Computed values

| Formula | System | Theory | Remark | Shortest bond from adsorbate O to surface Y [Å] | Shortest hydrogen bond (O-H···O, from the adsorbate's H to the acceptor) [Å] | Largest change in O-H bond length on adsorption [Å] | Largest change in O-O bond length on adsorption [Å] |
|---|---|---|---|---|---|---|---|
| H2O2 on bare C-type (bixbyite) Y2O3(111) | coverage 0.52 per nm², intact | r2SCAN+rVV10 | at best metastable, as a reacted form is lower in r2SCAN+rVV10 | 2.42 | 1.64 | 0.048 | 0.006 |